Calculated properties

formula	space group	system	functional	remark	result
monoclinic WMoTeSe3	Cm, No. 8	neutral molybdenum vacancy (next to 4 Se and 2 Te), 24-atom supercell, elemental reference states	rVV10	-	E_form 3.67 eV
monoclinic NbVO5	Cm, No. 8	tin atom occupying a niobium lattice site, 1 in every 4 substituted	r2SCAN+rVV10	-	calculated E_LUMO − E_HOMO 0.000 eV
Sc4Se3Te3	P1	neutral Se vacancy (site 1 of 2), 30-atom cell	DFT (PBEsol)	doubtful: the moment doesn't fit the electron count, so bands are partly filled on this k-mesh	total magnetization of the cell 1.176 Bohr magnetons; largest local magnetic moment (spin contribution) 0.163 Bohr magnetons
L10 FePt	P4/mmm	(110) surface, 11.4 Å film	WC	doubtful: it includes the strain energy of another functional's geometry	γ_surf 2.68 J/m^2
HfZrSi2O8	I-4m2	neutral O vacancy (site 1 of 2), 36-atom cell, from the pure elements	SevenNet-l3i5+D3(BJ) (machine-learned potential)	-	E_form 5.63 eV
cubic La3ZnO4	P-43m, No. 215	-	DFT (PBEsol)	doubtful: the cell and its end members may not have kept one structure	excess enthalpy over a mechanical mixture of F-43m ZnO and F-43m LaO -112.8 meV atom⁻¹
orthorhombic In3Al4GaAs8	Amm2, No. 38	-	PET-OMAD-S (machine-learned potential)	-	incompressibility 61 GPa
tetragonal Al3PAs2	I-4m2, No. 119	(100) facet, d_slab = 8.0 Å	HSE06@PBE	-	calculated energy gap 1.94 eV
chalcopyrite AgAlSe2	I-42d	(110) surface, 4.3 Å film	DFT (r2SCAN)	-	VBM depth below vacuum 6.42 eV
orthorhombic TaW3S8	Pmm2, No. 25	neutral tungsten vacancy (site 2 of 3), 24-site supercell	r2SCAN+rVV10	-	density of electronic states g(E) within roughly 0.4 eV on either side of the Fermi level 0.512 states/eV per atom
naquite (iron monosilicide)	-	(001) facet, d_slab = 8.8 Å	DFT (r2SCAN)	doubtful	vacuum work function 4.61 eV
orthorhombic Cs2SnGeBr4Cl2	Pmmm, No. 47	-	DFT (PBEsol)	-	V/N 34.2 Å^3/atom
monoclinic thorium tritelluride (ThTe3)	P2_1/m, No. 11	2D sheet, layer count 2	hybrid DFT (HSE06)	-	calculated direct gap E_g,dir 1.359 eV
SrCaPBr	P4/mmm	(110) surface, 9.2 Å film	DFT (r2SCAN)	doubtful: it includes the strain energy of another functional's geometry	γ_surf 0.32 J/m^2
orthorhombic CsCNS	Pnma, No. 62	(100) facet, d_slab = 11.9 Å	rev-vdW-DF2	-	E_vac − E_CBM 1.61 eV
trigonal ordered Sc0.5Al0.5N	P3m1, No. 156	neutral copper interstitial defect, 36-site supercell	PW91	-	total magnetization of the cell 1 Bohr magnetons; largest local magnetic moment (spin contribution) 0.247 Bohr magnetons